PBEsol gives CoNi2Si6 (P-3m1) (-2.4% [0001] uniaxial strain) an average volume per atom of 13 A^3/atom.

r2SCAN predicts that InGa2AlSb4 (P1) (P1 order with 56% unlike pairs) has an average volume per atom of 31 A^3/atom.

PBEsol gives Ag2PdSnO4 (I-4m2) an average volume per atom of 13 A^3/atom.

PET-OMat-S (machine-learned potential) gives Ag3Zn3Sn2 (Pmm2) an average volume per atom of 20 A^3/atom.